Q: What does PBEsol give for PbHg3S2Te2 in R3m?
A: The ΔE_f is -0.12 eV/atom.

Task: estimate the v2-sregTM result for MoCu in Pmma.
Answer: density of states within about 0.2 eV of the Fermi energy 0.726 states/eV per atom and mean magnitude of the group velocity on the Fermi surface 3.791 10⁵ m/s